Calculated properties

According to DFT-r2SCAN, vacancy-mediated Pd diffusion in Ru-Ti compound RuTi (Pm-3m, #221) (Ru-site substitutional–vacancy pair, vacancy also on the Ru site) (remark: not checked against measurements; an upper bound; activation energies built on it missed their lab check) has a migration energy for three-dimensional diffusion of 4.17 eV and a highest saddle-point energy for solute jumps, relative to the most stable solute–vacancy pair of 3.72 eV.
According to RPBE on r2SCAN geometries, Y migration by the vacancy mechanism in Ti2AlC (P63/mmc) (on Al's site, paired with a vacancy of Al) (remark: not checked against measurements; activation energies built on it missed their lab check) has a migration barrier within the (001) plane of 0.81 eV and a highest saddle-point energy for solute jumps, relative to the most stable solute–vacancy pair of 0.38 eV.
According to PBEsol on r2SCAN geometries, migration of the In interstitial in tantalum silicide (TaSi2) (P6222, #180) (remark: not checked against measurements) has an activation energy for migration in the [001] direction of 1.95 eV, a migration energy for three-dimensional diffusion of 2.22 eV and a dissolution energy of In at the rate-limiting saddle point (reference: bulk indium) of 7.72 eV.
At the RPBE level, the Pd adatom on the Si-terminated (100) surface of MnP-type PdSi (unreconstructed) (remark: the same calculation in r2SCAN missed its lab check on pure metals' adatoms; its lowest form is Pd on Si's site plus Si adatom; a lower form of the defect may exist; may not be converged with the cell's size; another, rearranged cut of this plane is lower; this ideal face wouldn't be stable in equilibrium) shows a migration energy barrier in the [010] direction of 0.43 eV, a total activation energy of diffusion (E_form + E_mig) in the [010] direction, stoichiometric crystal at 300 °C of 0.76 eV and a migration energy in the [010] direction referenced to the lowest metastable state on the path of 0.26 eV.
According to RPBE on r2SCAN geometries, vacancy-mediated Bi diffusion in hafnium boride (HfB2) (P6/mmm, #191) (Hf-site substitutional–vacancy pair, vacancy also on the Hf site) (remark: not checked against measurements; an upper bound; activation energies built on it missed their lab check) has a migration barrier within the (001) plane of 5.69 eV, an upper-bound activation energy for migration in three dimensions of 8.44 eV and a highest saddle-point energy for solute jumps, relative to the most stable solute–vacancy pair of 1.33 eV.
According to optB86b-vdW on r2SCAN geometries, vacancy-mediated Cd diffusion in Pt-Al compound PtAl2 (Fm-3m, #225) (Al-site substitutional–vacancy pair, vacancy also on the Al site) (remark: not checked against measurements; activation energies built on it missed their lab check) has a migration energy for three-dimensional diffusion of 0.90 eV and a highest saddle-point energy for solute jumps, relative to the most stable solute–vacancy pair of 0.48 eV.
According to DFT-r2SCAN, diffusion of the O self-interstitial along the Σ5 (310)[001] symmetric tilt grain boundary in rock-salt MgO (charge -2) (remark: this method missed its lab check; no finite-size charge correction) has an energy barrier to migration along [001] of 0.40 eV, an energy barrier to migration along [1-30] of 2.79 eV and a lowest-direction migration energy relative to bulk of 0.06 eV.
According to RPBE on r2SCAN geometries, migration of the Be interstitial in niobium nitride (Nb2N) (P-31m, #162) (remark: not checked against measurements) has a migration barrier within the (001) plane of 2.02 eV, a migration energy for three-dimensional diffusion of 2.86 eV and a dissolution energy of Be at the rate-limiting saddle point (reference: bulk beryllium) of 3.96 eV.
At the optB86b-vdW on r2SCAN geometries level, Pd migration by the vacancy mechanism in NiSi2 (Fm-3m) (on Si's site, paired with a vacancy of Si) (remark: not checked against measurements; a lower, disordered structure isn't counted; activation energies built on it missed their lab check) shows a migration energy for three-dimensional diffusion of 1.50 eV and a highest saddle-point energy for solute jumps, relative to the most stable solute–vacancy pair of 1.50 eV.
At the DFT-HSE06 level, Ni migration by the interstitial mechanism in CaF2 (Fm-3m) (path: the lowest for long-range travel, charge 0) (remark: not checked against measurements) shows a migration barrier of 0.71 eV, a ΔV_m (> 0 if the migration barrier rises under compression) of -10.7 Å^3, a rate of change of the diffusion barrier with equibiaxial tensile strain in the (001) plane, lowest value over orientations of 63 meV/%, a maximum ∂E_m/∂ε_biax over orientations, (001) plane, tensile strain positive of 121 meV/%, a minimum strain derivative of the migration barrier over orientations, uniaxial stress along [110] (tensile strain positive) of 10 meV/% and a largest (most positive) strain coefficient of the migration energy among orientations, under uniaxial tension along [110] of 53 meV/%.
At the DFT-PBEsol level, diffusion of the pair of substitutional Cl and a vacancy on Ni sites along the Σ9 (221)[1-10] symmetric tilt grain boundary in CsCl-type NiAl (remark: not checked against measurements; the defect's lowest form includes an antisite, and might come apart; a path might leave an antisite behind; a lower path may exist) shows an energy barrier to migration along [1-10] of 2.33 eV, an energy barrier to migration along [11-4] of 2.92 eV, a lowest-direction migration energy relative to bulk of -0.46 eV and a migration barrier in the easiest direction minus the bulk's, plus the segregation energy of -1.87 eV.
At the rev-vdW-DF2 level, diffusion of the pair of substitutional S and a vacancy on Si sites along the coincidence interface of C54 TiSi2(001) with two sheets of graphene (matched at 1:4 surface cells, rotated by 0.1°, graphene strained by -2.8% and -3.4%, with a the shortest axis and c the longest) (remark: the same calculation in r2SCAN missed its lab check; an idealized interface) shows an energy barrier to migration along [110] of 2.37 eV, an in-plane diffusion barrier normal to [110] of 2.37 eV, a lowest-direction migration energy relative to bulk of 1.56 eV and a migration barrier in the easiest direction minus the bulk's, plus the segregation energy of -1.11 eV.
According to PBEsol on r2SCAN geometries, Sn migration by the vacancy mechanism in IrAl (Pm-3m) (on Al's site, paired with a vacancy of Al) (remark: not checked against measurements; an upper bound; activation energies built on it missed their lab check) has a migration energy for three-dimensional diffusion of 2.22 eV and a highest saddle-point energy for solute jumps, relative to the most stable solute–vacancy pair of 2.09 eV.
According to optB86b-vdW on r2SCAN geometries, vacancy-mediated Nb diffusion in Ni-Al compound Ni2Al3 (P-3m1, #164) (Ni-site substitutional–vacancy pair, vacancy also on the Ni site) (remark: not checked against measurements; an upper bound; activation energies built on it missed their lab check) has a migration barrier within the (001) plane of 2.21 eV, an upper-bound activation energy for migration in three dimensions of 2.64 eV and a highest saddle-point energy for solute jumps, relative to the most stable solute–vacancy pair of 1.99 eV.
At the DFT-r2SCAN level, diffusion of the Cu self-interstitial along the coincidence interface of Al-terminated θ-CuAl2(001) with Ta-terminated WC-type TaN(0001) (lattices matched 3:15 by surface cells, in-plane rotation 15°, TaN lattice strained to fit by 0.1% and -3.7%) (remark: this method missed its lab check; an idealized interface; a path might leave an antisite behind; may depend on the cell's width) shows an energy barrier to migration along [010] of 1.00 eV, an energy barrier to migration along [-100] of 1.00 eV, a lowest-direction migration energy relative to bulk of 0.26 eV and a migration barrier in the easiest direction minus the bulk's, plus the segregation energy of -1.19 eV.
At the RPBE on r2SCAN geometries level, migration of the Mn interstitial in titanium tantalum nitride (TiTaN2) (I41/amd, #141) (ordered alloy) (remark: not checked against measurements) shows an activation energy for migration in the [100] direction of 0.69 eV, a migration energy for three-dimensional diffusion of 0.77 eV and a dissolution energy of Mn at the rate-limiting saddle point (reference: bulk manganese) of 6.20 eV.
At the DFT-r2SCAN level, vacancy-mediated Pt diffusion in Au-Al compound AuAl2 (Fm-3m, #225) (from substitutional Pt on the Al sublattice plus an Al vacancy, the most stable pair having Pt on an Au site) (remark: not checked against measurements; activation energies built on it missed their lab check) shows a migration energy for three-dimensional diffusion of 1.54 eV and a highest saddle-point energy for solute jumps, relative to the most stable solute–vacancy pair of 1.54 eV.
At the RPBE level, diffusion of the pair of substitutional Si and a vacancy on Rh sites along the Σ3 (112)[1-10] symmetric tilt grain boundary in CsCl-type RhAl (remark: not checked against measurements; the defect's lowest form includes an antisite, and might come apart; a path might leave an antisite behind) shows an energy barrier to migration along [1-10] of 3.17 eV, an energy barrier to migration along [11-1] of 3.30 eV, a lowest-direction migration energy relative to bulk of 0.07 eV and a migration barrier in the easiest direction minus the bulk's, plus the segregation energy of -1.39 eV.
At the RPBE on r2SCAN geometries level, vacancy-mediated Ca diffusion in zirconium silicide (ZrSi2) (Cmcm, #63) (substitutional on the Si site, bound to V_Si, lattice parameters c < a < b) (remark: not checked against measurements; activation energies built on it missed their lab check) shows an activation energy for migration in the [100] direction of 1.64 eV, an upper bound on the migration barrier within the (010) plane of 1.69 eV, an upper-bound activation energy for migration in three dimensions of 2.68 eV and a highest saddle-point energy for solute jumps, relative to the most stable solute–vacancy pair of 1.64 eV.
At the DFT-r2SCAN level, diffusion of the interstitial N along the coincidence interface of RuAl(110) with O-terminated α-quartz SiO2(0001) (lattices matched 10:6 by surface cells, in-plane rotation 0°, SiO2 lattice strained to fit by 1.1% and -1%) (remark: this method missed its lab check; an idealized interface; the host has moments that may be an artifact; not relaxed in its magnetic state; the interface was relaxed in a higher electronic state) shows an energy barrier to migration along [001] of 2.04 eV, an energy barrier to migration along [1-10] of 2.04 eV, a lowest-direction migration energy relative to bulk of 0.06 eV and a migration barrier in the easiest direction minus the bulk's, plus the segregation energy of -1.47 eV.
According to RPBE on r2SCAN geometries, vacancy-mediated Cr diffusion in palladium silicide (Pd2Si) (P-62m, #189) (Pd-site substitutional–vacancy pair, vacancy also on the Pd site) (remark: not checked against measurements; activation energies built on it missed their lab check) has a migration barrier within the (001) plane of 0.93 eV, an upper-bound activation energy for migration in three dimensions of 1.13 eV and a highest saddle-point energy for solute jumps, relative to the most stable solute–vacancy pair of 0.87 eV.
According to DFT-r2SCAN, Mn migration by the interstitial mechanism in Mo3Si (Pm-3n) (remark: not checked against measurements) has a migration energy for three-dimensional diffusion of 0.95 eV and a dissolution energy of Mn at the rate-limiting saddle point (reference: bulk manganese) of 6.46 eV.
At the RPBE on r2SCAN geometries level, vacancy-mediated Au diffusion in Re (P63/mmc, #194) (Re-site substitutional–vacancy pair, vacancy also on the Re site) (remark: not checked against measurements) shows a migration barrier within the (001) plane of 1.79 eV, an upper-bound activation energy for migration in three dimensions of 2.01 eV, a highest saddle-point energy for solute jumps, relative to the most stable solute–vacancy pair of 1.62 eV and an impurity–vacancy binding energy (positive if attractive) of 0.27 eV.
At the RPBE level, diffusion of the pair of substitutional Cl and a vacancy on Al sites along the coincidence interface of Al3Sc(111) with O-terminated α-quartz SiO2(0001) (lattices matched 3:4 by surface cells, in-plane rotation 30°, SiO2 lattice strained to fit by 1.7% and 1.7%) (remark: the same calculation in r2SCAN missed its lab check; an idealized interface; a lower structure may exist) shows an energy barrier to migration along [10-1] of 2.71 eV, an energy barrier to migration along [-12-1] of 2.71 eV, a lowest-direction migration energy relative to bulk of 1.29 eV and a migration barrier in the easiest direction minus the bulk's, plus the segregation energy of -3.10 eV.